We ran PBE0-D3(BJ)/SMD//B3LYP-D4 on the aqueous Ge–Si oxidation reaction between H2O2 and the GeH2(SiH3)–SiH3 molecular cluster model of SiGe (1 M etchant, +3 explicit H2O, multi-step oxidation) (remark: this method missed its lab check; in ωB97M-V/SMD it lies below a neighboring minimum, so is no barrier from that side) and found that its ΔG_TS1 vs. isolated reactants (Si–O bond making plus 2 H transfers, T = 25 °C) is 91.6 kJ mol⁻¹.
We ran r²SCAN+rVV10 on a full inhibitor layer of CF3C2H4SH (bound by CF3C2H4SH → C3H4SF3* + ½ H2) on clean W(110) surface (1.48 nm² surface unit cell, packing density 6.1 molecules/nm²) (remark: its electronic state is in doubt) and found that its largest pinhole diameter after desorption of the least strongly bound molecule is 2.8 Å, its van der Waals footprint of the molecules as a fraction of the surface area is 1, its largest opening diameter is 0.0 Å and its mean vertical distance from the surface to the molecules' topmost atoms is 7.0 Å.
We ran r²SCAN+rVV10 on pristine AlN(10-10) after adsorption of 2.2 HBr/nm² (cell area 0.93 nm²) (remark: from a provisional projection) and found that its baseline mean ICOHP per surviving Al–N back bond, prior to modification, surface Al that goes on to bond 1 added Br is -6.41 eV and its mean ICOHP of the intact Al–N back bonds after modification, for surface Al bonded to 1 added Br is -5.43 eV.
We ran RPBE//r²SCAN+rVV10 on the ligand transfer F* + SiCl2(CH3)2 → Cl* + SiFCl(CH3)2, which hands Cl to the added Zr atom (originally bonded to 6 F) on β-ZrF4(100) with one extra ZrF4 unit (cell area 1.54 nm²) (remark: not checked against measurements) and found that its adsorption energy before reaction (negative if bound) is 0.13 eV, its E_rxn, isolated reactants to isolated products is 0.14 eV, its energy change from the separated reactants to the products as adsorbed, desorption not included is 0.12 eV, its energy of the desorbed gaseous product relative to its adsorbed state is 0.02 eV and its overall reaction energy for the lowest-energy surface structure found, separated reactants to separated products is -0.05 eV.
We ran BEEF-vdW on rescaled rev-vdW-DF2 geometries on Zn in place of one Mo atom 4.0 Å below the stepped Mo(321) surface (remark: the same calculation in rev-vdW-DF2 missed its lab check on pure metals) and found that its Zn-for-Mo substitution energy vs. solid zinc and molybdenum is 0.55 eV.
We ran PW6B95-D3(BJ)//ωB97X-D3(BJ) on the gas-phase protolysis MoCl5 + H2O2 → Mo(OOH)Cl4 + HCl (remark: the same calculation in ωB97M-V missed its lab check on activation energies) and found that its enthalpy barrier at 298 K with respect to the free reactants on the doublet potential energy surface is 19.7 kJ mol⁻¹.
We ran ωB97M-V//ωB97X-D3(BJ) on the unimolecular decomposition NiOBr⁻ → O⁻ + NiBr in vacuum (remark: not checked against measurements; unsure, as CCSD(T) disagrees) and found that its E_diss at 0 K is 5.02 eV.
We ran RPBE//rev-vdW-DF2 on CH2CO adsorbate on Ni-terminated δ-Ni2Si(100) (lattice axes b < a < c) (remark: the same calculation in rev-vdW-DF2 missed its lab check on binding energies) and found that its adsorption free energy in the harmonic approximation at 200 °C and 10 Pa is 0.63 eV, its adsorption free energy in the harmonic approximation at 300 °C and 10 Pa is 0.89 eV and its adsorption free energy in the harmonic approximation at 400 °C and 10 Pa is 1.15 eV.
We ran HSE06 on r²SCAN geometries on an In atom (bonded to 5 O and 1 H; to 5 O without the defect; 1.95 Å from the defect) at interstitial H (charge -1; as H on metal; nearest metals Zn at 1.7 Å, In at 2.0 Å, Ga at 2.5 Å, Zn at 3.0 Å and In at 3.1 Å) in a-InGaZnO (In:Ga:Zn = 4:2:3) (remark: such values missed their lab check, which had only other elements; a learned potential made the glass; usually not the lowest form at this charge; includes a lasting rearrangement of the glass) and found that its nuclear quadrupole interaction constant C_Q(¹¹⁵In) is 294 MHz.
We ran r2SCAN on P replacing O in bixbyite indium oxide [Ia-3, #206] (μ_tot(q = +4) = 1 μB, μ_tot(q = +3) = 0 μB) (remark: it has rearranged away from the named sites; one charge is never the lowest (negative U); such energies were too low in their lab check) and found that its vertical luminescence energy for conduction-band electron capture, initial defect charge +4 is 0.33 eV.
We ran r²SCAN+rVV10 on Sn-substitutional Al in freestanding ML 1T-SnS2 (remark: such values missed their lab check) and found that its (2+/+) charge transition level above the VBM is -0.29 eV, its (2+/+) charge transition level below the CBM is 2.24 eV, its (+2/+1) charge transition level relative to the vacuum level is -7.40 eV, its (+/-) charge transition level above the VBM is 0.61 eV, its (+/-) charge transition level below the CBM is 1.34 eV and its (+1/-1) charge transition level relative to the vacuum level is -6.50 eV.
We ran HSE06 ΔSCF on r²SCAN+rVV10 geometries on an N atom (bonded to 2 C and Sn; accepting an H bond from O) of intact adsorbed Sn(NMe2)4 on amorphous HfO2 with 6.7 OH per nm² (coverage 0.84 per nm²) (remark: not checked against measurements; one small patch, and a learned potential made the glass; at best metastable, as a reacted form is lower; a bond of the surface opens) and found that its N 1s core-electron binding energy shift (ΔCEBE) relative to N attached to 2 C and one Sn in gaseous Sn(N(CH3)2)4 is -0.15 eV.
We ran PBEsol on the jump of one host Al atom into a neighboring Al vacancy in Al3Y [P63/mmc] (3.56 Å jump with fractional vector 0.57, 0.57, 0) (remark: not checked against measurements) and found that its migration energy E_m is 1.85 eV.
When an isolated pair of neutral Ge and Ag atoms (lowest electronic state found, relative to the separate atoms) is calculated with scalar-relativistic ωB97M-V (remark: not checked against measurements), the pair interaction energy at an interatomic distance of 1.3 Å is 40.83 eV, the pair interaction energy at an interatomic distance of 1.4 Å is 25.50 eV, the pair interaction energy at an interatomic distance of 1.5 Å is 15.75 eV, the pair interaction energy at an interatomic distance of 1.6 Å is 9.407 eV, the pair interaction energy at an interatomic distance of 1.8 Å is 2.633 eV and the pair interaction energy at an interatomic distance of 2 Å is -0.204 eV.
We ran r2SCAN on an O atom (bonded to 3 In and 1 Zn; 3.64 Å from the defect) at interstitial H (charge +1; as a hydroxyl; nearest metals In at 2.5 Å, In at 2.7 Å, Zn at 2.7 Å, In at 2.9 Å and In at 3.1 Å) in amorphous In-Ga-Zn oxide (In:Ga:Zn = 10:1:1) (remark: not checked against measurements; a learned potential made the glass; without the cell's charged background, about 0.2 eV higher per unit of positive charge; with the core hole its sign may differ) and found that its initial-state ΔBE(O 1s) vs. the O mean in the defect-free film is 0.44 eV and its initial-state O 1s core-level binding energy shift relative to the same atom in the defect-free structure is 0.30 eV.
We ran r²SCAN + T-matrix and Boltzmann transport on Cr replacing Ga in beta-gallium oxide [C2/m, #12] (octahedral Ga site, neutral, 3 unpaired electrons, averaged over directions) (remark: this method missed its lab check; leaves out scattering by the defect's spin or reorientation) and found that its critical defect concentration for a 10% drop in κ_L at room temperature is 5e+20 cm⁻³.
We ran r²SCAN-D4/SMD//B3LYP-D4 with 12 explicit outer waters on [Sc(H2O)7]³⁺(aq) + SO4²⁻(aq) ⇌ [Sc(SO4)(H2O)5]⁺(aq) + 2 H2O (ligand, in any protonation state: sulfate) (remark: the same calculation in ωB97M-V/SMD missed its lab check; the method's mean absolute error on like measurements is 1.9 log units) and found that its log10 of the complex formation constant at 25 °C is 7.5.
When the gas-phase reaction Mo((CH3)3CN)2(N(CH3)2)2 → MoH((CH3)3CN)2(N(CH3)2) + CH3NCH2 is calculated with transition-state theory on ωB97M-V//PBE0-D3(BJ) with Lindemann falloff (remark: this method missed its lab check on main-group rates), the log10 of the pressure-dependent rate constant in s⁻¹ at 300 °C and 100 Pa of N2 is -5.4.
We ran optB88-vdW//r²SCAN+rVV10 on the reaction [C6H6N]* + Ru(tmm)(CO)3 → [C6H6N]Ru(tmm)(CO)2* + CO (Ru(tmm)(CO)3 = tricarbonyl(trimethylenemethane)ruthenium) at a full inhibitor layer of aniline (bound by aniline + OH* → C6H6N* + H2O; 2.7 per nm²), less one molecule per cell, on amorphous TiO2 film surface with an areal OH density of 4.1/nm² (supercell area of 1.46 nm²) (remark: not checked against measurements; from a constrained structure, not a true saddle; one patch of a glass that a learned potential made) and found that its transition-state energy relative to the separated reactants is 0.97 eV and its barrier height measured from the adsorbed state is 1.88 eV.
We ran scalar-relativistic r²SCAN on an isolated system of one neutral argon atom and one neutral iron atom (most stable electronic state found) and found that its E_HOMO at R = 0.5 Å is -4.72 eV, its E_HOMO at R = 0.6 Å is -5.48 eV, its E_HOMO at R = 0.7 Å is -6.33 eV, its E_HOMO at R = 0.8 Å is -5.95 eV, its E_HOMO at R = 0.9 Å is -5.49 eV and its E_HOMO at R = 1 Å is -5.17 eV.
We ran r2SCAN on Au2ScAl [Fm-3m, #225] (remark: not checked against measurements; the phonons aren't converged; the lattice has imaginary phonons at 295 K in one or more functionals) and found that its ρ₀λ figure of merit in the constant-mean-free-path approximation is 10.4 ×10⁻¹⁶ Ω m².
We ran harmonic transition-state theory on optB88-vdW//rev-vdW-DF2 on C2H5* → CH3* + CH2* on Si-terminated Mo3Si(110) (remark: the same calculation in rev-vdW-DF2 missed its lab check on barriers) and found that its log10 k_f(200 °C) in s⁻¹ is -8.1, its log10 k_f(300 °C) in s⁻¹ is -4.6, its log10 k_f(400 °C) in s⁻¹ is -2.1 and its 300 °C reverse rate constant per site at unit coverages, log10(k/s⁻¹) is -3.0.
When O trapped at a vacancy of Al in Ni3Al [Pm-3m] (O next to 4 Ni and 1 Al) is calculated with r2SCAN (remark: run without spin, though r2SCAN would give the crystal moments; rough, from a coarse k-mesh), the relaxation volume is 3.0 Å^3.
When Zn in place of one Co atom in the top plane of the ferromagnetic Co(0001) surface is calculated with r²SCAN+rVV10 on rescaled rev-vdW-DF2 geometries (remark: the same calculation in rev-vdW-DF2 missed its lab check on pure metals), the reaction energy for substituting Zn for Co, consuming solid Zn and forming ferromagnetic solid Co is -0.43 eV and the energy of the impurity at this site relative to the same kind of site 4.0 Å deep (negative means more stable here) is -0.69 eV.
When Si-doped In2O3 (Ia-3, 6.25% of In sites substituted, 1.9×10²¹ cm⁻³) (r2SCAN cell dimensions of the dopant-free crystal, periodic neutral dopants on 6-coordinate sites with O ligands, local point group -3, spin-orbit effects excluded) is calculated with r2SCAN (remark: not checked against measurements; another form is close in energy, and other methods may prefer it), the doping-induced shift of the lowest sublevel of the split valence band edge is -0.287 eV, the spectral weight of the lowest VBM-derived level is 11 %, the valence band edge shift due to doping (second split component from the bottom) is -0.094 eV, the spectral weight (SW) of the second lowest of the levels split from the top of the valence band is 13 %, the shift on doping of the third-lowest level into which the valence band edge splits is 0.058 eV and the spectral weight of the third-lowest level into which the valence band edge splits is 33 %.
We ran LC-ωPBE-D3(BJ)/SMD//B3LYP-D4 on silicon oxidation by aqueous H2SO5 in the cluster approximation (Si-Si bond of Si(SiH3)F2-SiH3) (3 further explicit waters, etchant at 1 mol/L, its parts already together, an alternative to the lowest path found, one-step oxidation) (remark: this method missed its lab check; a structure keeps a stray imaginary mode) and found that its Δ‡G at 25 °C (greatest increase from the reactants or any preceding local minimum) is 116.0 kJ mol⁻¹.
When SiMe3Cl adsorbed on α-cristobalite SiO2(101) with 2.4 OSiMe3 and 2.4 OH per nm² (molecularly adsorbed at 0.61 per nm²) is calculated with r²SCAN+rVV10 (remark: one of several forms of this termination), the deformation energy of the substrate is 0.08 eV, the adsorbate contribution to the deformation energy is 0.01 eV, the adsorbate-slab interaction energy, excluding deformation energies is -0.49 eV and the non-local dispersion part of the adsorption energy is -0.39 eV.
We ran RPBE on rescaled rev-vdW-DF2 geometries on N diffusion from a deeper to a shallower site at Al/Sc-terminated Al3Sc(111) (1.1 × 10¹⁴ N atoms/cm², migration from the most favorable site 2.15–4.3 Å deep to the most favorable one no deeper than 2.15 Å) (remark: not checked against measurements) and found that its E_a (overall, without ZPE) is 0.98 eV.
When the reaction of H3PO4 with Ga(OH)2(H2O)–OGa(OH)2(H2O) (model compound for Ga2O3) that cleaves the Ga–O linkage in aqueous solution (explicit solvation by 3 extra H2O, etchant conc. 1 M, alternate mechanism to the lowest found, via initial addition of the new ligand to the metal) is calculated with ωB97M-V/SMD//B3LYP-D4 (remark: this method missed its lab check; the metal has fewer neighbors than in many solids, so may react far more easily than its film; the metal may hold too few waters; ωB97M-V's barriers on metals are below measured ones; forms with a further bridge, which can be much lower, were left out), the Δ‡G at 25 °C (greatest increase from the reactants or any preceding local minimum) is 35.1 kJ mol⁻¹.
When gaseous PbF4⁺ (doublet, cation of: lead tetrafluoride) is calculated with ωB97X-D3(BJ), the net Hirshfeld charge on the Pb atom is 1.25 e, the lowest Hirshfeld (stockholder) charge at any one fluorine centre is -0.11 e, the highest q_Hirshfeld among the F atoms is -0.02 e, the Hirshfeld spin on Pb is -0.01, the minimum Hirshfeld spin population on any F atom is -0.01 and the maximum Hirshfeld N_α − N_β on one F atom is 0.51.
When an O atom (bonded to 1 In, 1 Ga and 1 Zn; to 2 In, 1 Ga and 1 Zn without the defect; 3.16 Å from the defect) at interstitial H (charge -1; as H on metal; nearest metals Ga at 1.6 Å, In at 2.0 Å, Ga at 2.9 Å, Ga at 3.1 Å and Ga at 3.1 Å) in amorphous InGaZnO4 with a low mass density of 5.24 g cm⁻³ is calculated with r2SCAN (remark: such values missed their lab check; a learned potential made the glass; usually not the lowest form at this charge), the ¹⁷O quadrupolar coupling constant C_Q is 3.29 MHz and the η (EFG) is 0.21.
We ran r2SCAN on H in an interstitial position neighboring H in an interstitial position in alpha-calcium fluoride (charge state 0) (remark: such values missed their lab check, which had only other elements) and found that its mean F 1s BE shift vs. defect-free bulk in the initial-state approximation (6 atoms 2.4 Å from the defect centre, lower-valued of 2 groups at this distance) is -0.02 eV, its average initial-state F 1s core-level shift (CLS, binding-energy scale) from pristine bulk for 2 atoms in the shell 2.4 Å from the defect center, higher in value of the shell's 2 environments is 0.07 eV and its ΔE_B(Ca 2p) relative to the perfect crystal (initial state, mean of 6 atoms 2.7 Å from the defect centre) is 0.13 eV.